Calculated properties

## β-Ga2O3 (C2/m), nearest-neighbor Li_Ga–H_i pair, charge 0, spin 1/2, on the Ga site with 4 O at a mean 1.84 Å, about C1 symmetry, nucleus: O with 3 Ga at 1.85 to 2.00 Å, 2.5 Å from the atom with the most spin
HSE06 results
principal component of A(¹⁷O) with the smallest absolute value: -10.0 MHz
intermediate-magnitude principal value of the ¹⁷O hyperfine tensor: -10.1 MHz
¹⁷O HFC principal value A_ii (greatest in magnitude): -81.3 MHz
core-polarization contribution to the ¹⁷O isotropic hyperfine coupling constant: 20.1 MHz

## cubic BAs (F-43m), Li_B center
r2SCAN with HSE06 band edges results
remark: a further charge may be stable
maximum stable charge state: 0.00 e
minimum stable charge state: -2 e

## clean Ag(111) surface after uptake of 13.9 F atoms/nm², 0.86 nm² supercell
r2SCAN+rVV10 results
remark: a rebuilt layer, which a real surface needn't reach; from a provisional projection
⟨ICOHP⟩ of F–Ag bonds, added F bound to 4 Ag: -0.68 eV
average F–Ag ICOBI of added F atoms coordinated to 4 Ag: 0.10

## the aqueous cleavage of the Ge-Si bond of Ge(OH)3-SiH3 (a cluster model of SiGe) by HF, 3 further explicit waters, etchant at 1 mol/L, associative path
PBE0-D3(BJ)/SMD//B3LYP-D4 results
remark: this method missed its lab check
ΔG(separated reactants → reactant complex) at 25 °C: 11.8 kJ/mol

## cubic titanium nitride (TiN) (Fm-3m), carbon trapped by the titanium vacancy, C coordination: 1 N, host N off-site
r2SCAN+rVV10 on rescaled r2SCAN geometries results
remark: not checked against measurements
binding energy of interstitial carbon to the vacancy excluding ZPE (positive for attraction): 1.27 eV
zero-point-corrected vacancy binding energy E_bind of interstitial C (ZPE from r2SCAN, positive when binding is favorable): 1.24 eV

## aqueous cleavage of the Si-Si bond of SiH2-SiH2 in the ring SiH2(SiH2)5 (a cluster model of amorphous silicon) by HF, extra explicit waters: 3, etchant: 1 M, mechanism: associative
ωB97M-V/C-PCM//B3LYP-D4 results
remark: this method missed its lab check; in ωB97M-V/SMD it lies below a neighboring minimum, so is no barrier from that side
ΔG(separated reactants → TS1) for Si-F formation with 2 H transfers at 25 °C: 93.6 kJ/mol

## bixbyite-phase Y2O3 (111) surface after fluorination (3.1 × 10¹⁴ bridging F atoms/cm²), O atom (in C2H3O2; bonded to C, and to Y of the surface) of reacted acetic acid (split into C2H3O2 (on Y) and H (on O)), coverage = 0.52/nm2
HSE06 ΔSCF on r2SCAN+rVV10 geometries results
remark: its lab check passed, but had no case like this; other products may be lower
E_B(O 1s) (adsorbate-free surface E_vac = 0, calibrated to one experimental line): 536.77 eV
oxygen 1s core-electron binding energy shift (ΔCEBE) from the same level in the substrate: 2.85 eV

## alpha-GaN, nearest-neighbor P_N–F_i pair, net spin moment: 0 μB for charge +3, 1 μB for charge +2, metastable defect configuration for charge +2
DD-r2SCAN results
remark: it has rearranged away from the named sites; one charge is never the lowest (negative U); from an extrapolated curve; such barriers missed their lab check, and real ones can be far lower
E_b,n (classical, CC diagram, q = +3 before capture): 0.00 eV
Marcus barrier for electron capture in charge state +3: 0.00 eV
Marcus-theory energy barrier to hole capture, initial charge +2: 0.50 eV